Simulation summary

Task: estimate the r2SCAN result for the 193Ir nuclear gamma resonance (NGR) spectrum of IrNi2Pt (P4/mmm, tetragonal).
Answer: quadrupole splitting (QS) at the Ir site 1.18 mm/s, principal EFG component Vzz at the Ir site 7.64 ×10²¹ V/m² and (Vxx − Vyy)/Vzz at the Ir site 0.00